Crystal & Space group & System & Theory & Remark & Result \\
\hline
Ge1 In3 O6 & Cmc2$_1$ & Sn$_{In}$ (5-fold site), 1-in-12 replacement & PBEsol & - & density of electronic states g(E) within roughly 0.4 eV on either side of the Fermi level 0.089 states/eV per atom \\
RuCo2Al & Fm-3m & (110) surface, 8.2 Å film & PBEsol+DMFT & - & computed band gap 0.00 eV \\
Pd5CuAs & P4/mmm & neutral Cu-on-Pd antisite (12-fold site), 28-atom cell & r2SCAN & - & mean outward NN displacement Δr around the defect -0.030 angstrom; largest displacement magnitude among host-lattice atoms 0.061 angstrom \\
hcp elemental magnesium & P6$_3$/mmc & Ag$_{Mg}$, 1-in-36 replacement & LDA & doubtful: it includes the strain energy of another functional's geometry & substitutional energy -0.26 eV \\
Ag1 Mo4 Pt3 & Cmm2 & neutral N$_{i}$, pure-element reservoirs, 32-atom supercell & SOGGA11 & doubtful: it includes the strain energy of another functional's geometry & defect formation energy 0.05 eV \\
CdAl4As4Se & R3m & (11-20) surface, 4.0 Å film & PBEsol & - & surface energy γ 0.57 J/m2 \\
Cl4 F3 H1 K2 V2 & Fmmm & - & r2SCAN & - & net spin moment 0.33 μB/atom \\
potassium metaniobate & Amm2 & C$_{O}$ (6-fold site), 1-in-18 replacement & r2SCAN & - & computed widest DOS gap near the Fermi level E$_F$ 1.492 eV; computed electronic gap between occupied and empty levels 1.492 eV \\
Al1 Ir1 Ni1 Zr1(110) slab & F-43m & 8.8 Å thin film & r2SCAN & - & E$_{vac}$ − E$_F$ 4.08 eV \\
Pb2 Se3 Sr1 & Immm & - & PBEsol & - & E$_f$ -1.04 eV atom⁻¹ \\
Mg1 Pb1 Se2(100) slab & C2/m & 16.2 Å thin film & WC & - & electron affinity 3.53 eV \\
ZrTe & P-6m2 & Ca substituting for Zr, 1 in 18 & rMS-RPBEl & doubtful: it includes the strain energy of another functional's geometry & substitutional energy 0.35 eV \\